Simulation summary

| Formula | Space group | Case | Method | Result |
|---|---|---|---|---|
| BaSn2S5 | #56 | at T = 600 K | r2SCAN+rVV10 | lattice thermal conductivity along the a axis 1.4 W/(m K); lattice contribution to the b-axis thermal conductivity 0.92 W/(m K); κ_L,c 0.50 W/(m K) |
| delafossite SmCuO2 | - | at T = 600 K | r2SCAN | lattice thermal conductivity along the a axis 4.9 W/(m K); lattice contribution to the b-axis thermal conductivity 4.9 W/(m K); κ_L,c 4.7 W/(m K) |
| V2Si4O11 | #2 | at T = 300 K | r2SCAN+U | lattice thermal conductivity 3.1 W/(m K); isotopically pure lattice thermal conductivity 3.1 W/(m K); lattice thermal conductivity at a crystallite size of 100 nm 2.4 W/(m K); thermal diffusivity α (lattice only) 1.4 mm²/s; constant-volume volumetric heat capacity ρc_v 2.28 MJ/(m³ K); specific-heat-weighted anharmonic phonon linewidth in percent of frequency 2.5 |
| Ba3SiS5 | Pnma | at 300 K | r2SCAN+rVV10 | lattice thermal conductivity 1.2 W/(m K); isotopically pure lattice thermal conductivity 1.2 W/(m K); lattice thermal conductivity at a crystallite size of 100 nm 0.86 W/(m K); thermal diffusivity α (lattice only) 0.82 mm²/s; constant-volume volumetric heat capacity ρc_v 1.40 MJ/(m³ K); specific-heat-weighted anharmonic phonon linewidth in percent of frequency 3.0 |
| rutile-type FeF2 | - | at T = 300 K | r2SCAN+U | lattice thermal conductivity along the a axis 8.0 W/(m K); lattice contribution to the b-axis thermal conductivity 8.0 W/(m K); κ_L,c 11 W/(m K) |
| La2GaAlO6 | #12 | at T = 300 K | r2SCAN | lattice thermal conductivity 5.1 W/(m K); isotopically pure lattice thermal conductivity 5.1 W/(m K); lattice thermal conductivity at a crystallite size of 100 nm 4.1 W/(m K); thermal diffusivity α (lattice only) 1.8 mm²/s; constant-volume volumetric heat capacity ρc_v 2.85 MJ/(m³ K); specific-heat-weighted anharmonic phonon linewidth in percent of frequency 3.1 |
| MgSiP2 | Pna21 | at 600 K | r2SCAN | lattice thermal conductivity along the a axis 9.4 W/(m K); lattice contribution to the b-axis thermal conductivity 10 W/(m K); κ_L,c 9.5 W/(m K) |
| Ni2P2Se3S3 | #1 | at T = 600 K | r2SCAN+rVV10 | lattice thermal conductivity along the a axis 4.6 W/(m K); lattice contribution to the b-axis thermal conductivity 4.5 W/(m K); κ_L,c 1.2 W/(m K) |